Compound	Symmetry	experiment	Functional	Result
C1 I2 La3	C2/m	-	r²SCAN+rVV10	D_calc 6.39 g/cm³; energy above the lowest-energy combination of other phases 70 meV/atom; cohesive energy of the solid 4.87 eV per atom; electronic density of states at the Fermi level N(EF) 0.50 per eV per atom
Mn2FeO4	I41/amd	-	r²SCAN+U	D_calc 4.96 g/cm³; electronic density of states at the Fermi level N(EF) 0.52 per eV per atom
Al1 Cl3 Ga2 S3	Pmn21	-	PBE	net spin moment 0.00 μ_B/atom
Fe1 Na1 O6 Ti2	Amm2	-	r2SCAN	formation enthalpy -2.70 eV per atom
KYCu2O4	P4/mmm	-	r2SCAN	calculated band gap Eg 0.24 eV
NaGaS2	I222	-	r²SCAN+rVV10	average volume per atom 26.4 Å³/atom
CsAuC2	P4/mmm	-	HSE06	calculated direct band gap 2.70 eV
Cu1 O6 P2	C2/c	-	PBEsol	formation enthalpy -1.81 eV per atom
Eu1 Na2 O7 Ta2	I4/mmm	-	r2SCAN	average volume per atom 13.1 Å³/atom
Mn1 O4 U1	Cmmm	Mn1 O4 U1 (Imma): density = 7.54 g/cm³ (X-ray density)	r²SCAN+U	D_calc 7.54 g/cm³; energy above the lowest-energy combination of other phases -26 meV/atom
La4 N5 Np1	I4/mmm	-	PBEsol	energy to promote an f electron to empty band states (Hubbard-I limit) 5.0 eV
CsHg2GaF6	I-4	-	HSE06	net spin moment 0.00 μ_B/atom
Ba2 O5 W1	I4mm	-	r2SCAN	net spin moment 0.00 μ_B/atom
Mn2As2O7	C2/m	-	r2SCAN	formation enthalpy -1.64 eV per atom
CsUNbO6	P21/c	-	r2SCAN	net spin moment 0.00 μ_B/atom
chalcopyrite AgAlS2	I-42d	-	r²SCANh	net spin moment 0.00 μ_B/atom
Sb1 Sc2	P4/nmm	-	r2SCAN	D_calc 5.04 g/cm³; energy above the lowest-energy combination of other phases -34 meV/atom; cohesive energy of the solid 4.43 eV per atom; electronic density of states at the Fermi level N(EF) 0.62 per eV per atom
Zr3CP	Cmcm	-	r2SCAN	formation enthalpy -1.18 eV per atom
SrMnCl4	I41/a	-	r²SCAN+U+rVV10	average volume per atom 25.9 Å³/atom
Ag1 Hg2 In1 Se4	I-4	-	HSE06	calculated direct band gap 0.36 eV
Co(SO4)F	C2/c	-	r²SCAN+U	degree of spin polarisation of a current flowing in the best direction 0.0 %; largest altermagnetic splitting between spin-up and spin-down bands 0.00 eV; average altermagnetic spin splitting 0.000 eV; energy gain of the most stable altermagnetic configuration over the lowest non-altermagnetic one -9.7 meV per magnetic atom
hematite (Fe2O3)	-	-	PBEsol	bandwidth W of the frontier d manifold 3.52 eV; largest transfer integral within the frontier d-band manifold 0.411 eV; energy spread of the frontier d-orbital levels 1.43 eV
Co4 Si7 Ta4	I4/mmm	-	r2SCAN	average volume per atom 12.7 Å³/atom
Gd2FeSc2Cl4	Cc	-	r2SCAN	degree of spin polarisation of a current flowing in the best direction 0.0 %; largest altermagnetic splitting between spin-up and spin-down bands 0.00 eV; average altermagnetic spin splitting 0.000 eV; energy gain of the most stable altermagnetic configuration over the lowest non-altermagnetic one -88.2 meV per magnetic atom